Calculated properties

Crystal; Symmetry; Theory; Result
Ca2Ni4AlP3; P-4m2; DFT (r2SCAN); "free-carrier plasma energy without interband screening 4.45 eV; lowest principal unscreened plasma frequency 4.24 eV; lowest plasmon frequency 17.32 eV; −ε′/ε″ (633 nm) 0.20; solar absorptivity of the opaque material 44 %; luminous transmittance of a 10 nm thick film 42 %"
MnPd3; I4/mmm; DFT (r2SCAN); "free-carrier plasma energy without interband screening 4.20 eV; lowest plasmon frequency 7.96 eV; −ε′/ε″ (633 nm) 0.03; solar absorptivity of the opaque material 37 %; luminous transmittance of a 10 nm thick film 17 %; bandwidth of hyperbolic dispersion 0.00 eV"
LaPt2Au3; Imm2; DFT (r2SCAN); "free-carrier plasma energy without interband screening 2.43 eV; lowest principal unscreened plasma frequency 2.24 eV; lowest plasmon frequency 23.76 eV; solar absorptivity of the opaque material 44 %; luminous transmittance of a 10 nm thick film 20 %; bandwidth of hyperbolic dispersion 0.00 eV"
Y2PtSi3; Imm2; DFT (r2SCAN); "free-carrier plasma energy without interband screening 3.77 eV; lowest principal unscreened plasma frequency 3.45 eV; lowest plasmon frequency 15.18 eV; solar absorptivity of the opaque material 47 %; luminous transmittance of a 10 nm thick film 28 %; bandwidth of hyperbolic dispersion 0.00 eV"
La4Ge2N; Cmce; DFT (r2SCAN); "free-carrier plasma energy without interband screening 2.24 eV; lowest principal unscreened plasma frequency 2.06 eV; lowest plasmon frequency 12.30 eV; solar absorptivity of the opaque material 57 %; luminous transmittance of a 10 nm thick film 31 %; bandwidth of hyperbolic dispersion 0.00 eV"
Ca2Pd4AlSi3; P-4m2; DFT (r2SCAN); "free-carrier plasma energy without interband screening 5.15 eV; lowest principal unscreened plasma frequency 4.45 eV; lowest plasmon frequency 14.74 eV; −ε′/ε″ (633 nm) 0.93; solar absorptivity of the opaque material 31 %; luminous transmittance of a 10 nm thick film 40 %"
AgZnGa; I4mm; DFT (r2SCAN); "free-carrier plasma energy without interband screening 8.26 eV; lowest principal unscreened plasma frequency 6.36 eV; lowest plasmon frequency 11.41 eV; −ε′/ε″ (633 nm) 0.81; solar absorptivity of the opaque material 22 %; luminous transmittance of a 10 nm thick film 18 %"
Hf2Ni6Pt; C2/m; DFT (r2SCAN); "free-carrier plasma energy without interband screening 3.48 eV; lowest principal unscreened plasma frequency 3.20 eV; lowest plasmon frequency 13.85 eV; −ε′/ε″ (633 nm) 0.10; solar absorptivity of the opaque material 38 %; luminous transmittance of a 10 nm thick film 20 %"
TaMoIr6; P-6m2; DFT (r2SCAN); "free-carrier plasma energy without interband screening 4.90 eV; lowest principal unscreened plasma frequency 4.72 eV; solar absorptivity of the opaque material 40 %; luminous transmittance of a 10 nm thick film 10 %; bandwidth of hyperbolic dispersion 0.00 eV; average interband ε₂ between 800 and 2500 nm 34"
Zr3NiO; Cmcm; DFT (r2SCAN); "free-carrier plasma energy without interband screening 3.29 eV; lowest principal unscreened plasma frequency 2.92 eV; lowest plasmon frequency 15.37 eV; −ε′/ε″ (633 nm) 0.08; solar absorptivity of the opaque material 44 %; luminous transmittance of a 10 nm thick film 25 %"
HfZr2Ru5B2; P4/mbm; DFT (r2SCAN); "free-carrier plasma energy without interband screening 3.40 eV; lowest principal unscreened plasma frequency 3.34 eV; lowest plasmon frequency 22.26 eV; solar absorptivity of the opaque material 47 %; luminous transmittance of a 10 nm thick film 18 %; bandwidth of hyperbolic dispersion 0.00 eV"
MgPd9Bi2; P4/mmm; DFT (r2SCAN); "free-carrier plasma energy without interband screening 2.28 eV; lowest principal unscreened plasma frequency 2.23 eV; −ε′/ε″ (633 nm) 0.09; solar absorptivity of the opaque material 36 %; luminous transmittance of a 10 nm thick film 13 %; bandwidth of hyperbolic dispersion 0.00 eV"
Ba3Al2Ge2; C2/m; DFT (r2SCAN); "free-carrier plasma energy without interband screening 2.17 eV; lowest principal unscreened plasma frequency 1.49 eV; lowest plasmon frequency 10.52 eV; solar absorptivity of the opaque material 58 %; luminous transmittance of a 10 nm thick film 33 %; bandwidth of hyperbolic dispersion 0.00 eV"
ScFe6Ga6; Immm; DFT (r2SCAN); "free-carrier plasma energy without interband screening 3.18 eV; lowest principal unscreened plasma frequency 2.56 eV; lowest plasmon frequency 16.44 eV; −ε′/ε″ (633 nm) 0.05; solar absorptivity of the opaque material 42 %; luminous transmittance of a 10 nm thick film 24 %"
YAu8In2; C2/m; DFT (r2SCAN); "free-carrier plasma energy without interband screening 4.90 eV; lowest principal unscreened plasma frequency 4.36 eV; lowest plasmon frequency 10.96 eV; −ε′/ε″ (633 nm) 1.0; solar absorptivity of the opaque material 26 %; luminous transmittance of a 10 nm thick film 25 %"
La2Pt6P3; I4_1/amd; DFT (r2SCAN); "free-carrier plasma energy without interband screening 3.17 eV; lowest principal unscreened plasma frequency 1.06 eV; lowest plasmon frequency 13.66 eV; solar absorptivity of the opaque material 49 %; luminous transmittance of a 10 nm thick film 32 %; bandwidth of hyperbolic dispersion 0.00 eV"